monoclinic Ni(CN)$_2$ (#12) by r²SCAN => mean atomic volume 15.2 Å³/atom
tetragonal Fe$_2$BrF$_5$ (#123) by r²SCAN => mean atomic volume 16.4 Å³/atom